DFT results

compound & space group & functional & electronic DOS in a window of about ±0.2 eV centered on the Fermi energy [states/eV per atom] & mean magnitude of the group velocity on the Fermi surface [10⁵ m/s] \\
\hline
LaSn & Cmcm, orthorhombic & PBEsol & 0.825 & 3.119 \\